{"formula": "chromium telluride (Cr2Te3)", "sg": "P-31c", "xc": "DFT-r2SCAN", "magnitude of the spin contribution to the tellurium magnetic moment in the presence of SOC [μB]": 0.20, "net spin moment with SOC [μB per formula unit]": 6.12}
{"formula": "Am2(C2O4)3·6H2O", "sg": "P-1", "xc": "r²SCAN+rVV10", "magnitude of the spin contribution to the americium magnetic moment in the presence of SOC [μB]": 5.34, "net spin moment with SOC [μB per formula unit]": 5.85}
{"formula": "ZnTiW(PO4)3", "sg": "R3c", "xc": "r²SCAN+U", "magnitude of the spin contribution to the tungsten magnetic moment in the presence of SOC [μB]": 1.36, "net spin moment with SOC [μB per formula unit]": 2.96}
{"formula": "cesium ytterbium indium iodide (Cs2YbInI6)", "sg": "Fm-3m", "xc": "r²SCAN+rVV10", "magnitude of the spin contribution to the ytterbium magnetic moment in the presence of SOC [μB]": 0.30}
{"formula": "lithium mercury palladium fluoride (LiHgPdF6)", "sg": "P42nm", "xc": "DFT-r2SCAN", "magnitude of the spin contribution to the palladium magnetic moment in the presence of SOC [μB]": 0.62, "net spin moment with SOC [μB per formula unit]": 1.00}
{"formula": "Cr4Rh5Ir4", "sg": "I4/m", "xc": "DFT-r2SCAN", "magnitude of the spin contribution to the chromium magnetic moment in the presence of SOC [μB]": 2.65, "magnitude of the spin contribution to the rhodium magnetic moment in the presence of SOC [μB]": 0.23}
{"formula": "scandium cobalt antimonide (Sc5Co2Sb)", "sg": "I4/mcm", "xc": "DFT-r2SCAN", "magnitude of the spin contribution to the cobalt magnetic moment in the presence of SOC [μB]": 0.97, "net spin moment with SOC [μB per formula unit]": 0.14}
{"formula": "Cs3GdO6Sb2", "sg": "P-3m1", "xc": "DFT-r2SCAN", "magnitude of the spin contribution to the gadolinium magnetic moment in the presence of SOC [μB]": 6.84, "net spin moment with SOC [μB per formula unit]": 6.97}